DFT-PBEsol run on Ag4ScY [P4/mmm], substitutional hafnium on the yttrium site (HfY), 1 out of 4 finished: DOS near E_F (about ±0.4 eV) = 0.408 states/eV per atom
optB86b-vdW run on In2TaTi3C2 [P3m1] finished: DOS near E_F (about ±0.4 eV) = 0.388 states/eV per atom
OFR2 run on SnCr3 [Pm-3n] finished: DOS near E_F (about ±0.4 eV) = 0.958 states/eV per atom
DFT-PBEsol run on ZnPd14As [Amm2] finished: DOS near E_F (about ±0.4 eV) = 1.172 states/eV per atom
r2SCAN+rVV10 run on AuMnLa2N [P4/mmm], substitutional cobalt on the manganese site (CoMn), Co doping level: 16.7% finished: DOS near E_F (about ±0.4 eV) = 0.622 states/eV per atom, spin polarisation of the electronic states near the Fermi level = -3.15 %, total magnetic moment per cell = 18.82 Bohr magnetons, maximum local spin moment = 3.395 Bohr magnetons
DFT-r2SCAN run on Pt3TaCa2Si4 [P-4m2], neutral silicon vacancy (VSi) (site 1 of 3), 40-atom simulation cell finished: DOS near E_F (about ±0.4 eV) = 0.398 states/eV per atom
optB88-vdW run on Sr7Au3 [P63mc] finished: DOS near E_F (about ±0.4 eV) = 0.830 states/eV per atom
DFT-r2SCAN run on CuBa2GeSi2 [Fmmm], neutral copper vacancy (VCu), 24-atom simulation cell finished: DOS near E_F (about ±0.4 eV) = 0.356 states/eV per atom
DFT-PBEsol run on Ti2Al3Pt3 [Pmmn] finished: DOS near E_F (about ±0.4 eV) = 0.663 states/eV per atom, G_H = 73.18 GPa, isotropic Young's modulus in the Voigt–Reuss–Hill (VRH) scheme = 191.5 GPa, largest normal-mode wavenumber at the simulation cell's Brillouin-zone center = 336.1 cm⁻¹, ν_VRH = 0.309, polycrystalline longitudinal elastic wave velocity v_l = 5.019 km/s
DFT-PBEsol run on FeTa4P [P4/mcc], substitutional zinc on the iron site (ZnFe), 1 out of 4 finished: DOS near E_F (about ±0.4 eV) = 0.812 states/eV per atom
HSE12s run on ZnLaSi [P63/mmc] finished: DOS near E_F (about ±0.4 eV) = 0.512 states/eV per atom
DFT-PBEsol run on GaIr2 [P2/m], substitutional rhodium on the iridium site (RhIr) (next to 6 Ga and 7 Ir), 1 out of 16 finished: DOS near E_F (about ±0.4 eV) = 0.572 states/eV per atom